A surface Zr atom (bonded to 7 O, and to O of the adsorbate; 1.4 Å below the adsorbate-free surface's top heavy atom) beside reacted SiMe3(OMe) (split into C3H9Si (on O) and CH3O (on Zr)) on bare m-ZrO2(-111) surface (adsorbed at an areal density of 0.75/nm²) was studied in PBEsol ΔSCF on r2SCAN+rVV10 geometries (remark: its lab check passed, but had no case like this; other products may be lower; less sure for a transition metal in a compound), where its core-level Zr 3d5/2 binding-energy shift (relative to the substrate's own line) equals -0.29 eV.